First-principles data

Si₀.₅Ge₀.₅(100)-p(2×2) (clean, asymmetric-dimer model), surface Ge atom (bonded to 3 Si, and to Zn of the adsorbate; 0.4 Å below the adsorbate-free surface's top heavy atom) beside reacted ZnEt2 (split into C2H5Zn (on Ge) and C2H5 (on Si)), adsorbate coverage of 0.82 per nm²; r²SCAN+rVV10 (remark: one random arrangement of the alloy; other products may be lower); shortest bond length Ge-Si 2.41 Å; longest bond length Ge-Si 2.45 Å; bond length Ge-Zn (to the adsorbate) 2.36 Å